CaCd2P2 (P-3m1), +2.4% biaxial strain in the (0001) plane, other dimensions held | PBE+D4 | energy relative to the unstrained cell 12.25 meV/atom | mean in-plane stress, positive in tension 3.471 GPa
TiCd (P4/nmm), +3% biaxial strain in the (001) plane, other dimensions held | r²SCAN (remark: doubtful) | energy relative to the unstrained cell 21.10 meV/atom
zinc blende gallium(III) arsenide, +4.5% biaxial strain in the (001) plane, other dimensions held | Tersoff (force field) | energy relative to the unstrained cell 43.88 meV/atom | mean in-plane stress, positive in tension 6.250 GPa
delta-AuSn (P63/mmc), +3% biaxial strain in the (11-20) plane, other dimensions held | PET-OMAD-S (machine-learned potential) | energy relative to the unstrained cell 21.75 meV/atom | mean in-plane stress, positive in tension 4.826 GPa